Calculated properties

crystal  case  theory  remark  result
low-cristobalite SiO₂(101) carrying 4.9 single silanol (≡Si–OH) sites per nm²  etch step (*NH)(*O)2SiF + HF(g) + NH3(g) → (*NH)(*O)SiF2 + *OH + NH3(g) (HF breaking the Si-O back bond, with NH3 as the proton's relay; NH in place of one of the site's O neighbours), periodic slab with a lateral area of 1.63 nm²  HSE06-D3(BJ)//r2SCAN+rVV10 with a CCSD(T) cluster correction  not checked against measurements; a better way to the gas may need less  desorption energy E_des of the volatile product 0.50 eV
aminated monoclinic HfO₂(001) with bridging NH₂ and OH densities of 3.8 and 3.8 nm⁻²  etch step *Hf + *NH2 + HCl(g) → *Hf-Cl + NH3(g) (HCl turning NH2 into NH3), lateral cell area of 1.06 nm²  r2SCAN+rVV10  not checked against measurements; a better way to the gas may need less; the surface is metastable, as it has a lower form  desorption energy of the volatile product 1.24 eV
Cl-covered Si(001)-2×1  reaction SiH4(g) + Cl* → H* + SiH3Cl(g) (exchange with a surface group; the two bonds swap partners) at a surface Si atom, 2.36 nm² cell  ωB97M-V//r2SCAN+rVV10  not checked against measurements; includes a rearrangement after desorption  desorption energy of the gas-phase product 0.07 eV
Ru(0001) with 8.9×10¹⁴ F/cm² on its terrace  etch step *RuF4 + *F → RuF5(g) (the Ru is an adatom, and takes F from the terrace), lateral cell area of 1.01 nm²  rev-vdW-DF2//r2SCAN+rVV10  not checked against measurements; its electronic state is in doubt; the open-shell product is less sure  desorption energy of the gas-phase product from its most stable adsorbed configuration found 3.29 eV